DFT results

Li2Sn5 (P4/mbm), compare: mixture
functional: LDA against the same mixture
E(compound) − E(competing-phase mixture) in DFT-LDA: -20 meV/atom

ZrV2H3 (R-3m), compare: mixture
functional: LDA against the same mixture
E(compound) − E(competing-phase mixture) in DFT-LDA: 70 meV/atom

CaMoTeO6 (P-421m), compare: mixture
functional: LDA against the same mixture
E(compound) − E(competing-phase mixture) in DFT-LDA: 55 meV/atom

Cs2SnGeBr6 (P21/m), compare: mixture
functional: LDA against the same mixture
E(compound) − E(competing-phase mixture) in DFT-LDA: -6 meV/atom

La3YI2O12Cl2 (P21212), compare: mixture
functional: LDA against the same mixture
E(compound) − E(competing-phase mixture) in DFT-LDA: 23 meV/atom

K3Ta(O2)4 (I-42m), compare: mixture
functional: LDA against the same mixture
E(compound) − E(competing-phase mixture) in DFT-LDA: 120 meV/atom

Li5Mg3Pd5Ge5 (R3m), compare: mixture
functional: LDA against the same mixture
E(compound) − E(competing-phase mixture) in DFT-LDA: 33 meV/atom

TaBe2B2 (I4/mmm), compare: mixture
functional: LDA against the same mixture
E(compound) − E(competing-phase mixture) in DFT-LDA: 30 meV/atom

Li3Cu2SbO6 (C2/m), compare: mixture
functional: LDA against the same mixture
E(compound) − E(competing-phase mixture) in DFT-LDA: 70 meV/atom

SrIn3Ge (I4mm), compare: mixture
functional: LDA against the same mixture
E(compound) − E(competing-phase mixture) in DFT-LDA: 54 meV/atom

ZnAl2 (Pnma), compare: mixture
functional: LDA against the same mixture
E(compound) − E(competing-phase mixture) in DFT-LDA: 28 meV/atom

SrAg4As2 (R-3m), compare: mixture
functional: LDA against the same mixture
E(compound) − E(competing-phase mixture) in DFT-LDA: 29 meV/atom

RbZrCl5 (C2/m), compare: mixture
functional: LDA against the same mixture
E(compound) − E(competing-phase mixture) in DFT-LDA: 44 meV/atom

WCoB (Pnma), compare: mixture
functional: LDA against the same mixture
E(compound) − E(competing-phase mixture) in DFT-LDA: -79 meV/atom

AcNiSb (P63/mmc), compare: mixture
functional: LDA against the same mixture
E(compound) − E(competing-phase mixture) in DFT-LDA: -18 meV/atom

Mo5NiGe2 (I4/mcm), compare: mixture
functional: LDA against the same mixture
E(compound) − E(competing-phase mixture) in DFT-LDA: 79 meV/atom

CaGa3 (Pm-3m), compare: mixture
functional: LDA against the same mixture
E(compound) − E(competing-phase mixture) in DFT-LDA: 126 meV/atom

ZrBe2 (P6/mmm), compare: mixture
functional: LDA against the same mixture
E(compound) − E(competing-phase mixture) in DFT-LDA: 57 meV/atom

Lu3In3SiF22 (Fm-3m), compare: mixture
functional: LDA against the same mixture relaxed again
E(compound) − E(competing-phase mixture) in DFT-LDA: 40 meV/atom

K4Cu2Te5 (Imm2), compare: mixture
functional: LDA against the same mixture
E(compound) − E(competing-phase mixture) in DFT-LDA: 15 meV/atom

SrZn4Al (Cmmm), compare: mixture
functional: LDA against the same mixture
E(compound) − E(competing-phase mixture) in DFT-LDA: 22 meV/atom

GaAlCl4 (I41/a), compare: mixture
functional: LDA against the same mixture
E(compound) − E(competing-phase mixture) in DFT-LDA: 57 meV/atom

YbMg(CO3)2 (R-3), compare: mixture
functional: LDA against the same mixture
E(compound) − E(competing-phase mixture) in DFT-LDA: -17 meV/atom